formula & system & method & remark & result \\
\hline
clean Cu(100) & inhibitor layer of butanethiol (bound by BuSH → C4H9S* + ½ H2), 1.01 nm² cell, 1.0 molecules per nm² & r2SCAN+rVV10 & - & E_vac − EF 3.81 eV \\
hydroxylated monoclinic ZrO2(-111), with 4.5 bridging OH per nm², carrying the product of O-H* + Mo(NtBu)2(NMe2)2 → O-Mo(NtBu)2(NMe2)* + HNMe2 & reaction Mo(NtBu)2(NMe2)* + H2 → MoH(NtBu)(NHtBu)(NMe2)*, 1.33 nm² cell, gas at 10 Pa & transition-state theory on optB88-vdW//r2SCAN+rVV10 & not checked against measurements; with estimated vibrations & log10[k(250 °C)/s⁻¹] for the adsorbed precursor state reacting -6.6 \\